Computed values

With GGA-PBEsol, we obtain for NiTi3 (P4/mmm) (lattice parameters set to Zr3Ni values) a resistivity–mean free path product in the basal plane of 12.30 10⁻¹⁶ Ω m² and an out-of-plane (c-axis) ρλ product of 12.97 10⁻¹⁶ Ω m². Calculations on Nb2Ta (P4/mmm) with r²SCAN yield a density of states within about 0.4 eV of the Fermi energy of 1.352 states/eV per atom and a frequency of the highest optical mode at Γ in the computed cell of 207.7 cm-1. Calculations on YAlO2S (P4mm) (on the lattice of BiAlO2S) with HISS yield a lowest optical phonon frequency at Γ (imaginary shown as negative) of 192.6 cm-1. Calculations on LiFeHf2O6 (R3) (on the lattice of LiFeTi2O6) with vdW-DF-cx+U yield a largest atomic spin magnetic moment of 4.293 μ_B. Calculations on Li3NaSe4Sr2 (Cm) with r²SCAN yield an ε_s of 9.3. With PET-OMat-S (machine-learned potential), we obtain for Ag3BaGa (I4mm) a lowest optical phonon frequency at Γ (imaginary shown as negative) of 29.46 cm-1. Calculations on Ba2MgRh (R3m) with MACE-MPA-0 (machine-learned potential) yield a volume per atom of 39.8 Å³ per atom. Calculations on Mg2PtZn (P63/mmc) with SevenNet-0 (machine-learned potential) yield a lowest optical phonon frequency at Γ (imaginary shown as negative) of 50.32 cm-1. Calculations on AgGe2Zr (P4/nmm) with r²SCAN yield a density of states within about 0.2 eV of the Fermi energy of 0.400 states/eV per atom. Calculations on Cl5K2P (I4mm) with DD-RSH-CAM yield a calculated lowest direct band-gap energy E_dir of 5.742 eV. With r2SCANh, we obtain for HgSSeZn (R3m) (biaxially strained by -1.5% in the (0001) plane, cell otherwise fixed) a calculated VBM–CBM gap of 0.67 eV. With HISS, we obtain for CNNb3O (Imm2) a density of states within about 0.4 eV of the Fermi energy of 0.101 states/eV per atom and a frequency of the highest optical mode at Γ in the computed cell of 754.2 cm-1.